DFT results

According to HSE06, monoclinic Rb3KMg2Sn2 in Pm, no. 6 has a calculated Eg^dir of 0.76 eV, a calculated Eg (with SOC) of 0.45 eV and a calculated smallest same-k valence-to-conduction gap with SOC of 0.75 eV.

According to HSE06, orthorhombic Sr2HgAs2 in Cmc21, no. 36 has a calculated Eg^dir of 0.70 eV, a calculated Eg (with SOC) of 0.65 eV and a calculated smallest same-k valence-to-conduction gap with SOC of 0.65 eV.

At the HSE06 level, cubic TiRuRhGa in F-43m, no. 216 shows a calculated Eg^dir of 0.11 eV, a calculated Eg (with SOC) of 0.10 eV and a calculated smallest same-k valence-to-conduction gap with SOC of 0.10 eV.

At the HSE06 level, cubic Cs2CaMnF6 in Fm-3m, no. 225 shows a calculated Eg^dir of 6.13 eV.